Calculations on an ordered alloy with zinc at a site fraction x = 1/8 on the aluminum sublattice of aluminum nitride (AlN) (space group #186) (WZ structure, P3m1 Al7ZnN8 cell, charge state q = 0) with DFT-PBEsol yield a mean a-axis lattice parameter in terms of the host cell of 3.123 Å and an average lattice parameter c referred to the host unit cell of 5.048 Å.
With DFT-PBEsol, we obtain for an ordered alloy with Si on 1 of 2 Ge sites in Ge (space group Fd-3m) (neutral GeSi cell of symmetry F-43m) a mean a-axis lattice parameter in terms of the host cell of 5.541 Å.